Computed values

When the (100) surface of Ga2Al2P3Cl3 [C2] (20.5 Å film) is calculated with PBEsol, the ionization energy is 5.59 eV.
We ran PBE on the (010) face of orthorhombic ordered PbS0.6Se0.4 [Immm, #71] (9.2 Å slab) and found that its ionization energy is 4.50 eV.
In the lab, PbS (Fm-3m) shows an ionisation energy of 5 eV (photoemission threshold). When the (001) face of galena (PbS) (11.8 Å slab) is calculated with PBEsol, the ionization energy is 4.45 eV.
We ran LDA on neutral antisite sulfur on the gallium sublattice (S(Ga)) in a sheet of GaS (supercell size: 36 atoms) (remark: doubtful) and found that its ionization energy is 6.13 eV.
We ran PBEsol on the (100) face of monoclinic ordered Zr0.5Ti0.5O2 [C2/m, #12] (12.2 Å slab) and found that its ionization energy is 7.19 eV.
We ran PBEsol on a (100) film of ZrO2 (about 9 Å thick, with Ti for the outermost Zr) and found that its ionization energy is 5.97 eV.
We ran HSE06 on the (11-20) surface of CaMg2Bi2 [P-3m1] (4.8 Å film) and found that its ionization energy is 4.81 eV.
When the (11-20) face of trigonal ordered InAs0.5Sb0.5 [P3m1, #156] (9.0 Å slab) is calculated with HSE06, the ionization energy is 5.26 eV.
When a sheet of Mo2S3Se [C2/m] (2 layers) is calculated with optB88-vdW, the ionization energy is 5.22 eV.
We ran r2SCAN on a free-standing 2D crystal of BiSbSe3 (remark: doubtful) and found that its ionization energy is 5.85 eV.
We ran HSE06@PBE on the (010) face of orthorhombic Cl2LiNaO8 [Amm2, #38] (10.2 Å slab) and found that its ionization energy is 9.00 eV.
We ran PBEsol on the (010) face of monoclinic GeN4Si2 [P2_1/m, #11] (4.5 Å slab) and found that its ionization energy is 5.95 eV.
When a free-standing 2D crystal of monoclinic SSeSn [C2/m, #12] (2-layer stack) is calculated with LDA, the ionization energy is 6.22 eV.
We ran HSE06@PBE on a free-standing 2D crystal of monoclinic ordered In0.25Ga0.75Se [P2_1/m, #11] (1 monolayer) (remark: doubtful) and found that its ionization energy is 6.21 eV.
We ran r2SCAN+rVV10 on a free-standing 2D crystal of rhombohedral BiSbTe3 [R3m, #160] (3-layer stack) (remark: doubtful) and found that its ionization energy is 4.73 eV.
We ran WC on neutral antisite tellurium on the selenium sublattice (Te(Se)) (site 1 of 2) in a sheet of Ga6SSe3Te2 (supercell size: 36 atoms) (remark: doubtful) and found that its ionization energy is 5.65 eV.
When the (100) face of orthorhombic ordered Ge0.5Si0.5O2 [Cmmm, #65] (9.1 Å slab) is calculated with WC, the ionization energy is 7.76 eV.
When the (100) surface of SnSiO4 [P-421m] (9.1 Å film) is calculated with LDA, the ionization energy is 7.60 eV.
When the (010) face of orthorhombic O5V2 [Pmmn, #59] (17.4 Å slab) is calculated with r2SCAN, the ionization energy is 6.50 eV.
We ran PBEsol on the (11-20) surface of CuPt-ordered InGaP2 [R3m] (6.0 Å film) and found that its ionization energy is 5.30 eV.
We ran r2SCAN+D3(BJ)-ATM on the (010) surface of AlAsN2O [Cc] (5.8 Å film) and found that its ionization energy is 6.39 eV.
We ran PBEsol on the (11-20) surface of SrSnMoO6 [P312] (8.0 Å film) and found that its ionization energy is 7.11 eV.
We ran PBEsol on a (11-20) surface slab of ordered Sc0.5Al0.5N (roughly 8 Å in thickness, corresponding to a {110} face of the cubic parent) and found that its ionization energy is 3.70 eV.
We ran PBEsol on the (100) face of tetragonal BaBrCl [P4/nmm, #129] (9.9 Å slab) and found that its ionization energy is 7.00 eV.